DFT results

Within MACE-MPA-0 (machine-learned potential), TiMoRh3Co3 (space group P-4m2) is found to have a shear modulus (Hill average) of 116.2 GPa, a Young's modulus (Hill average) of 298.9 GPa, an elastic constant C11 of 351.6 GPa, an elastic constant C12 of 179.2 GPa, an elastic constant C13 of 174.7 GPa and an elastic constant C33 of 338.9 GPa.
cubic perovskite TlMnF$_{3}$ was studied in MACE-MPA-0 (machine-learned potential) (remark: not the ground state), where its shear modulus (Hill average) equals 26.42 GPa, its Young's modulus (Hill average) equals 69.06 GPa, its elastic constant C11 equals 95.08 GPa, its elastic constant C12 equals 41.94 GPa, its elastic constant C44 equals 26.31 GPa and its Poisson's ratio (Hill average) equals 0.307.
Within PET-OMat-S (machine-learned potential), Ti$_{3}$VSi$_{8}$ (space group Amm2) is found to have a shear modulus (Hill average) of 91.43 GPa, a Young's modulus (Hill average) of 224.0 GPa, a Poisson's ratio (Hill average) of 0.225, a longitudinal speed of sound in a polycrystal of 7.897 km/s, a transverse speed of sound in a polycrystal of 4.706 km/s and an elastic Debye temperature of 642.7 K.
Within AM05, zinc blende GaAs (space group F-43m) is found to have a shear modulus (Hill average) of 43.83 GPa, a Young's modulus (Hill average) of 108.1 GPa, an elastic constant C11 of 108.7 GPa, an elastic constant C12 of 47.07 GPa and an elastic constant C44 of 55.47 GPa. When it is measured, the shear modulus is 47 GPa (polycrystal, 298 K), the Young's modulus is 120.4 GPa (zincblende, isotropic polycrystal average), the C11 is 120 GPa (zincblende), the C12 is 53.8 GPa (cubic, single crystal) and the C44 is 59.5 GPa (cubic).
Within MACE-MPA-0 (machine-learned potential), YSi$_{2}$TaO$_{8}$ (space group I-4m2) is found to have a shear modulus (Hill average) of 85.98 GPa, a Young's modulus (Hill average) of 224.8 GPa, an elastic constant C11 of 352.9 GPa, an elastic constant C12 of 68.91 GPa, an elastic constant C13 of 122.8 GPa and an elastic constant C33 of 438.3 GPa.
VCr$_{2}$AlO$_{6}$ (space group R3) was studied in PBE (remark: not the ground state), where its shear modulus (Hill average) equals 110.0 GPa, its Young's modulus (Hill average) equals 282.6 GPa, its elastic constant C11 equals 364.1 GPa, its elastic constant C12 equals 155.0 GPa, its elastic constant C13 equals 148.6 GPa and its elastic constant C33 equals 334.0 GPa.
Zr$_{2}$GeO$_{6}$ (space group P-3m1) was studied in SevenNet-l3i5+D3(BJ) (machine-learned potential), where its shear modulus (Hill average) equals 65.52 GPa, its Young's modulus (Hill average) equals 180.1 GPa, its elastic constant C11 equals 314.3 GPa, its elastic constant C12 equals 191.8 GPa, its elastic constant C13 equals 210.8 GPa and its elastic constant C33 equals 296.8 GPa.
Ge7C (space group P-43m) was studied in MACE-MPA-0 (machine-learned potential), where its shear modulus (Hill average) equals 29.01 GPa, its Young's modulus (Hill average) equals 77.47 GPa, its elastic constant C11 equals 104.7 GPa, its elastic constant C12 equals 65.19 GPa, its elastic constant C44 equals 37.50 GPa and its Poisson's ratio (Hill average) equals 0.335.
Within PBEsol, GaAl$_{2}$B$_{3}$Sb$_{6}$ (space group P3m1) is found to have a shear modulus (Hill average) of 36.20 GPa, a Young's modulus (Hill average) of 92.14 GPa, an elastic constant C11 of 108.5 GPa, an elastic constant C12 of 44.47 GPa, an elastic constant C13 of 34.54 GPa and an elastic constant C33 of 171.2 GPa.
Within r2SCAN+D3(BJ)-ATM, Al$_{3}$P$_{2}$As (space group Imm2) is found to have a shear modulus (Hill average) of 49.52 GPa, a Young's modulus (Hill average) of 125.0 GPa, a Poisson's ratio (Hill average) of 0.262, a Vickers hardness (empirical estimate) of 7.478 GPa and a longitudinal speed of sound in a polycrystal of 7.329 km/s.
Al$_{5}$P$_{4}$As (space group R3m) was studied in SevenNet-l3i5+D3(BJ) (machine-learned potential), where its shear modulus (Hill average) equals 39.37 GPa, its Young's modulus (Hill average) equals 103.3 GPa, its elastic constant C11 equals 156.5 GPa, its elastic constant C12 equals 66.72 GPa, its elastic constant C13 equals 53.61 GPa and its elastic constant C33 equals 163.9 GPa.
Within PBEsol, Re$_{3}$MoO$_{12}$ (space group Im-3m) is found to have a shear modulus (Hill average) of 130.6 GPa, a Young's modulus (Hill average) of 334.2 GPa, a Poisson's ratio (Hill average) of 0.279, a longitudinal speed of sound in a polycrystal of 8.046 km/s, a transverse speed of sound in a polycrystal of 4.452 km/s and an elastic Debye temperature of 622.7 K.
PtS$_{2}$ (space group P-3m1) was studied in MACE-MPA-0+D3(BJ) (machine-learned potential) (remark: doubtful: it relaxed to a cell whose proportions differ from the given one's by over 8%), where its shear modulus (Hill average) equals 27.08 GPa, its Young's modulus (Hill average) equals 69.01 GPa, its elastic constant C11 equals 190.1 GPa, its elastic constant C12 equals 77.07 GPa, its elastic constant C13 equals 29.27 GPa and its elastic constant C33 equals 26.63 GPa.
Ge$_{3}$N$_{2}$O$_{3}$ (space group Cmc2$_{1}$) was studied in MACE-MPA-0 (machine-learned potential), where its shear modulus (Hill average) equals 68.05 GPa, its Young's modulus (Hill average) equals 176.6 GPa, its Poisson's ratio (Hill average) equals 0.297, its longitudinal speed of sound in a polycrystal equals 6.610 km/s, its transverse speed of sound in a polycrystal equals 3.550 km/s and its elastic Debye temperature equals 525.9 K.
In$_{2}$Ga$_{3}$AlN$_{6}$ (space group P3m1) was studied in SevenNet-0 (machine-learned potential), where its shear modulus (Hill average) equals 70.68 GPa, its Young's modulus (Hill average) equals 185.2 GPa, its elastic constant C11 equals 262.1 GPa, its elastic constant C12 equals 119.9 GPa, its elastic constant C13 equals 99.21 GPa and its elastic constant C33 equals 300.6 GPa.
Within MEAM (force field), PdNi$_{7}$ (space group Pmmm) is found to have a shear modulus (Hill average) of 81.98 GPa and a Young's modulus (Hill average) of 214.7 GPa.
SnSi2 (space group I-4m2) (on the lattice of GeSi2) was studied in MACE-MPA-0 (machine-learned potential), where its shear modulus (Hill average) equals 16.96 GPa, its Young's modulus (Hill average) equals 48.99 GPa, its elastic constant C11 equals 172.2 GPa, its elastic constant C12 equals 122.5 GPa, its elastic constant C13 equals 138.6 GPa and its elastic constant C33 equals 164.0 GPa.
MgMnTe$_{2}$ (space group Pmn2$_{1}$) was studied in PET-OMat-S+D3(BJ) (machine-learned potential) (remark: not the ground state), where its shear modulus (Hill average) equals 9.91 GPa, its Young's modulus (Hill average) equals 27.47 GPa, its Poisson's ratio (Hill average) equals 0.386, its longitudinal speed of sound in a polycrystal equals 3.494 km/s, its transverse speed of sound in a polycrystal equals 1.507 km/s and its elastic Debye temperature equals 160.0 K.
Sn$_{3}$Ge$_{4}$Si$_{3}$ (space group Cm) was studied in GFN1-xTB (tight binding), where its shear modulus (Hill average) equals 24.08 GPa, its Young's modulus (Hill average) equals 64.22 GPa, its Poisson's ratio (Hill average) equals 0.333, its Vickers hardness (empirical estimate) equals 3.636 GPa, its longitudinal speed of sound in a polycrystal equals 4.510 km/s and its transverse speed of sound in a polycrystal equals 2.255 km/s.
CuAlSb$_{2}$P$_{2}$ (space group C2) was studied in MACE-MPA-0 (machine-learned potential), where its shear modulus (Hill average) equals 20.60 GPa, its Young's modulus (Hill average) equals 53.07 GPa, its Poisson's ratio (Hill average) equals 0.288, its longitudinal speed of sound in a polycrystal equals 3.698 km/s, its transverse speed of sound in a polycrystal equals 2.018 km/s and its elastic Debye temperature equals 240.4 K.
Cs$_{2}$MoNaF$_{6}$ (space group Fm-3m) was studied in MACE-MPA-0 (machine-learned potential), where its shear modulus (Hill average) equals 20.22 GPa, its Young's modulus (Hill average) equals 51.50 GPa, its elastic constant C11 equals 59.20 GPa, its elastic constant C12 equals 27.31 GPa, its elastic constant C44 equals 23.69 GPa and its Poisson's ratio (Hill average) equals 0.274.
Within PBE, GaAlPSb (space group P3m1) is found to have a shear modulus (Hill average) of 31.95 GPa, a Young's modulus (Hill average) of 80.99 GPa, an elastic constant C11 of 101.1 GPa, an elastic constant C12 of 42.93 GPa, an elastic constant C13 of 26.46 GPa and an elastic constant C33 of 129.2 GPa.
HfCr3N4 (space group Pm-3m) was studied in MACE-MPA-0 (machine-learned potential) (remark: not the ground state), where its shear modulus (Hill average) equals 86.11 GPa, its Young's modulus (Hill average) equals 228.8 GPa, its elastic constant C11 equals 410.3 GPa, its elastic constant C12 equals 128.9 GPa and its elastic constant C44 equals 61.29 GPa.
FePtPd$_{2}$Ni$_{4}$ (space group P4mm) was studied in PET-OMat-S (machine-learned potential), where its shear modulus (Hill average) equals 76.52 GPa, its Young's modulus (Hill average) equals 199.7 GPa, its elastic constant C11 equals 239.6 GPa, its elastic constant C12 equals 136.9 GPa, its elastic constant C13 equals 139.2 GPa and its elastic constant C33 equals 224.8 GPa.
Within PET-MAD-S 1.6+D3(BJ) (machine-learned potential), CdTe (space group P6$_{2}$22) is found to have a shear modulus (Hill average) of 16.92 GPa, a Young's modulus (Hill average) of 45.13 GPa, a Poisson's ratio (Hill average) of 0.334, a longitudinal speed of sound in a polycrystal of 3.232 km/s, a transverse speed of sound in a polycrystal of 1.615 km/s and an elastic Debye temperature of 172.2 K. Measurements on CdTe (F-43m) find a shear modulus of 14.2 GPa, a Young's modulus of 37.3 GPa, a Poisson's ratio of 0.4 and a Debye temperature of 162 K. Measurements on CdTe (zincblende, F-43m) find a longitudinal speed of sound of 3.4 km/s (300 K) and a transverse speed of sound of 1.7 km/s (300 K).
Within PET-OMat-S (machine-learned potential), Al7PAs6 (space group Imm2) is found to have a shear modulus (Hill average) of 40.65 GPa and a Young's modulus (Hill average) of 102.0 GPa.
VWN2 (space group P63/mmc) was studied in PET-OMat-S (machine-learned potential), where its shear modulus (Hill average) equals 252.0 GPa, its Young's modulus (Hill average) equals 613.7 GPa, its elastic constant C11 equals 650.9 GPa, its elastic constant C12 equals 211.9 GPa, its elastic constant C13 equals 183.1 GPa and its elastic constant C33 equals 812.0 GPa.
WMo (space group Cmmm) was studied in EAM (force field), where its shear modulus (Hill average) equals 140.0 GPa, its Young's modulus (Hill average) equals 362.2 GPa, its Poisson's ratio (Hill average) equals 0.293, its longitudinal speed of sound in a polycrystal equals 5.715 km/s, its transverse speed of sound in a polycrystal equals 3.091 km/s and its elastic Debye temperature equals 408.9 K.
Within MACE-MPA-0 (machine-learned potential), Ag5InBiO6 (space group P312) is found to have a shear modulus (Hill average) of 17.20 GPa, a Young's modulus (Hill average) of 48.09 GPa, an elastic constant C11 of 95.58 GPa, an elastic constant C12 of 57.04 GPa, an elastic constant C13 of 67.14 GPa and an elastic constant C33 of 162.0 GPa.
Ni$_{2}$CoPd (space group P-6m2) was studied in EAM (force field), where its shear modulus (Hill average) equals 53.67 GPa, its Young's modulus (Hill average) equals 144.1 GPa, its elastic constant C11 equals 241.0 GPa, its elastic constant C12 equals 135.7 GPa, its elastic constant C13 equals 94.20 GPa and its elastic constant C33 equals 244.9 GPa.
Within MACE-MPA-0 (machine-learned potential), Sc$_{3}$YGa$_{2}$N$_{6}$ (space group Cm) is found to have a shear modulus (Hill average) of 43.69 GPa, a Young's modulus (Hill average) of 116.0 GPa, a Poisson's ratio (Hill average) of 0.328, a longitudinal speed of sound in a polycrystal of 6.180 km/s, a transverse speed of sound in a polycrystal of 3.130 km/s and an elastic Debye temperature of 434.7 K.
Within MACE-MPA-0 (machine-learned potential), Rb2TaNbO6 (space group Fm-3m) is found to have a shear modulus (Hill average) of 113.0 GPa, a Young's modulus (Hill average) of 277.0 GPa, an elastic constant C11 of 344.6 GPa, an elastic constant C12 of 80.79 GPa, an elastic constant C44 of 101.8 GPa and a Poisson's ratio (Hill average) of 0.226.